Simulation summary

r2SCAN+rVV10 run on α-cristobalite SiO2(101) slab bearing 4.9 single silanols (≡Si-OH) per square nanometer of surface, band of the bend of OH bonded to Si (one mode per cell) at the reacting site after the step O-H* + Hf(NEt2)4 → O-Hf(NEt2)3* + HNEt2, supercell cross-section 1.6 nm² (remark: not checked against measurements; the product may have lower forms) finished: I_IR per cell (E ⊥ surface) = 17 km/mol
DFT (PBEsol) run on NH2/NH-terminated β-Si3N4(0001) (6.0 NH2 nm⁻², 6.0 NH nm⁻²), band of the antisymmetric N-H stretch of weakly hydrogen-bonded NH2 bonded to Si (one mode per cell) at the reacting site before the step N-HfCl(NH2)2* + NH3 → N-Hf(NH2)3* + HCl (earlier: HfCl4 binds at N-H and loses Cl as HCl, then NH3 replaces the grafted group's Cl with NH2, releasing HCl (twice)), supercell cross-section 1.5 nm² (remark: not checked against measurements; rough, from few k-points) finished: in-plane infrared intensity I_x + I_y per cell = 42 km/mol
rev-vdW-DF2 run on amorphous InGaZnO4 with 6.9 OH per nm², band of the O-H stretch of hydrogen-bonded OH bonded to Ga and In (one mode per cell) at the reacting site after the step O-H* + TiCl4 → O-TiCl3* + HCl, 1.2 nm² cell (remark: not checked against measurements; one small patch, and a learned potential made the glass; the product may have lower forms) finished: I_IR per cell (E ⊥ surface) = 40 km/mol
rev-vdW-DF2 run on pristine Mo(110), band of the skeletal bend at N bonded to two C and two Mo (mixed with the rock of CH3 bonded to N; symmetric Mo-N stretch of N bonded to two C and two Mo; one mode per cell) at the reacting site before the step NMe2* → MeN=CH2* + H* (earlier: NMe2 is adsorbed alone), supercell cross-section 1.1 nm² (remark: not checked against measurements) finished: I_IR per cell (E ⊥ surface) = 0.0 km/mol
DFT (PBEsol) run on bare Si(001)-2×1, band of the wag of SiH2 bonded to C and Ge (mixed with the rock of CH3 bonded to Si; Si-C stretch of CH3 bonded to Si; one mode per cell) at the reacting site after the step SiH3CH3(g) → SiH2CH3* + H* (at neighbouring atoms of two dimers in one row (bare Ge and bare Ge)), supercell cross-section 2.4 nm² (remark: not checked against measurements; the product may have lower forms; rough, from few k-points) finished: in-plane infrared intensity I_x + I_y per cell = 12 km/mol
rev-vdW-DF2 run on aminated m-HfO2(001) (bridging NH2: 3.8 nm⁻², bridging OH: 3.8 nm⁻²), band of the wag of NH2 bonded to two Hf (mixed with the twist of NH2 bonded to two Hf; one mode per cell) at the reacting site before the step N-H* + SiMe3(NMe2) → N-SiMe3* + HNMe2, supercell cross-section 1.1 nm² (remark: not checked against measurements) finished: I_IR per cell (E ⊥ surface) = 1.2 km/mol
DFT (PBEsol) run on bare Ru(0001), band of the rock of CH3 bonded to C (4 modes per cell) at the reacting site after the step ZnEt* → Zn* + Et* (earlier: ZnEt2 dissociates at its bond to Et), 1.0 nm² cell (remark: not checked against measurements; the product may have lower forms) finished: I_IR per cell (E ⊥ surface) = 1.2 km/mol